DFT results

According to PBEsol on HSE06 geometries, Cr on Al's site in wurtzite AlN in P63mc (charge +1, spin 1, about C3v symmetry, nucleus: Al with 4 N at 1.88 to 1.92 Å, 4.95 Å from the atom with the most spin) has a quadrupole coupling eQVzz/h of ²⁷Al of 3.45 MHz and a net spin on the atom (in its Voronoi cell) of 0.000 electrons.
At the r2SCAN on HSE06 geometries level, a pair made of substitutional germanium on the aluminum site and substitutional zirconium on the aluminum site in α-Al2O3 (charge +1, spin 1/2, about C3 symmetry, nucleus: Al with 6 O at 1.82 to 2.03 Å, 3.76 Å from the atom with the most spin, mean of 3 alike) (remark: this charge is never the stable one) shows a quadrupole coupling eQVzz/h of ²⁷Al of 3.60 MHz and a net spin on the atom (in its Voronoi cell) of 0.003 electrons.